DFT results

Compound	Space group	Case	Theory	Remark	Result
Si2N2O	Cmc21	Ni on Si's site, charge +1, spin 5/2, about C1 symmetry, nucleus: N with 2 Si at 1.75 Å and 1 Ni at 1.85 Å, 1.85 Å from the atom with the most spin	r2SCAN on HSE06 geometries	in a test radical the isotropic part was over 25% off the all-electron value	¹⁴N isotropic hyperfine coupling constant 13.6 MHz; axial part b of the ¹⁴N hyperfine interaction (A∥ = a_iso + 2b) 4.56 MHz
wurtzite AlN	P63mc	Ga on Al's site next to interstitial H, charge 0, spin 1/2, about Cs symmetry, nucleus: N with 4 Al at 1.88 to 1.93 Å and 1 H at 2.11 Å, 2.11 Å from the atom with the most spin	DD-PBE0 on HSE06 geometries	this charge is never the stable one	¹⁴N isotropic hyperfine coupling constant 12.8 MHz; axial part b of the ¹⁴N hyperfine interaction (A∥ = a_iso + 2b) 3.58 MHz; ¹⁴N quadrupole coupling constant e²qQ/h 0.19 MHz; Voronoi spin population of the atom 0.064 electrons
hexagonal gallium nitride	-	As_N–Ca_Ga pair, charge +2, spin 1/2, about C1 symmetry, nucleus: N with 4 Ga at 1.94 to 1.97 Å, 3.28 Å from the atom with the most spin	HSE06	-	¹⁴N isotropic hyperfine coupling constant 9.42 MHz; axial part b of the ¹⁴N hyperfine interaction (A∥ = a_iso + 2b) 3.40 MHz; ¹⁴N quadrupole coupling constant e²qQ/h 0.46 MHz; asymmetry of the EFG tensor 0.62; Voronoi spin population of the atom 0.066 electrons; site-projected net spin of s character (PAW sphere) 0.004 electrons
β-silicon nitride	-	C_Si–Ti_Si pair, charge -1, spin 1/2, about Cs symmetry, nucleus: N with 2 Si at 1.67 to 1.68 Å and 1 Ti at 1.93 Å, 1.93 Å from the atom with the most spin, mean of 2 alike	PBEsol on HSE06 geometries	-	¹⁴N isotropic hyperfine coupling constant -2.69 MHz; axial part b of the ¹⁴N hyperfine interaction (A∥ = a_iso + 2b) -0.62 MHz; ¹⁴N quadrupole coupling constant e²qQ/h 1.10 MHz; Voronoi spin population of the atom 0.011 electrons
c-boron nitride	-	Si_B–V_B pair, charge -1, spin 1/2, about Cs symmetry, nucleus: N with 4 B at 1.56 to 1.58 Å, 2.43 Å from the atom with the most spin, mean of 2 alike	HSE06	-	¹⁴N isotropic hyperfine coupling constant 8.67 MHz; axial part b of the ¹⁴N hyperfine interaction (A∥ = a_iso + 2b) 2.71 MHz; ¹⁴N quadrupole coupling constant e²qQ/h 0.14 MHz; asymmetry of the EFG tensor 0.06; Voronoi spin population of the atom 0.042 electrons; site-projected net spin of s character (PAW sphere) 0.004 electrons